Computed values

compound & symmetry & case & theory & result \\
\hline
TiGeO4 & Pmmm & - & GW (G0W0@PBE) & computed lowest direct bandgap 2.835 eV \\
MnZrO3 & No. 148 & ε_[1-100] = +1.6%, uniaxial & DFT (PBEsol) & c 14.19 Å; density 5.370 g cm⁻³; average nearest-neighbor distance 2.052 Å; shortest Zr–neighbor distance in the first coordination shell 2.036 Å; maximum distance from Zr to its first-shell neighbors 2.194 Å; strain averaged over the two transverse directions -0.598 % \\